Ti₂AlC (titanium aluminum carbide) [No. 194], Fᵢ, P_HF = P_H₂ = 1 bar, solid solution only, compounds not considered by RPBE on rescaled r²SCAN geometries (remark: not checked against measurements) -> base-10 logarithm of the solid solubility of fluorine at 100 °C in atoms per matrix atom -5.5, base-10 logarithm of the solid solubility of fluorine at 400 °C in atoms per matrix atom -5.1, base-10 logarithm of the solid solubility of fluorine at 800 °C in atoms per matrix atom -4.8
zirconium carbide [No. 225], Fᵢ, host C forced off its site and replaced there by F, exposed to 1 bar HF + 1 bar H₂, compound formation suppressed by r²SCAN+rVV10 on rescaled r²SCAN geometries (remark: not checked against measurements) -> base-10 logarithm of the solid solubility of fluorine at 100 °C in atoms per matrix atom -28.2, base-10 logarithm of the solid solubility of fluorine at 400 °C in atoms per matrix atom -17.1, base-10 logarithm of the solid solubility of fluorine at 800 °C in atoms per matrix atom -11.9
niobium diboride [No. 191], Fᵢ, p(F₂) = 1 bar, compound formation neglected by r²SCAN+rVV10 on rescaled r²SCAN geometries (remark: not checked against measurements; the real crystal is probably full of vacancies, unlike this ideal one) -> base-10 logarithm of the solid solubility of fluorine at 100 °C in atoms per matrix atom -48.5, base-10 logarithm of the solid solubility of fluorine at 400 °C in atoms per matrix atom -28.9, base-10 logarithm of the solid solubility of fluorine at 800 °C in atoms per matrix atom -19.8
cobalt [No. 194], Fᵢ, FM, at 1 bar F₂, compound formation neglected by PBEsol on rescaled RPBE geometries (remark: not checked against measurements) -> base-10 logarithm of the solid solubility of fluorine at 100 °C in atoms per matrix atom -29.6, base-10 logarithm of the solid solubility of fluorine at 400 °C in atoms per matrix atom -18.3, base-10 logarithm of the solid solubility of fluorine at 800 °C in atoms per matrix atom -13.0
titanium carbide [No. 225], Fᵢ, host C forced off its site and replaced there by F, exposed to 1 bar HF + 1 bar H₂, compound formation suppressed by DFT-r2SCAN (remark: not checked against measurements) -> base-10 logarithm of the solid solubility of fluorine at 100 °C in atoms per matrix atom -29.2, base-10 logarithm of the solid solubility of fluorine at 400 °C in atoms per matrix atom -17.9, base-10 logarithm of the solid solubility of fluorine at 800 °C in atoms per matrix atom -12.6
palladium [No. 225], Fᵢ, P_HF = P_H₂ = 1 bar, solid solution only, compounds not considered by RPBE on rescaled r²SCAN geometries (remark: not checked against measurements; run without spin, though r2SCAN would give the crystal moments) -> base-10 logarithm of the solid solubility of fluorine at 100 °C in atoms per matrix atom -58.4, base-10 logarithm of the solid solubility of fluorine at 400 °C in atoms per matrix atom -34.3, base-10 logarithm of the solid solubility of fluorine at 800 °C in atoms per matrix atom -23.0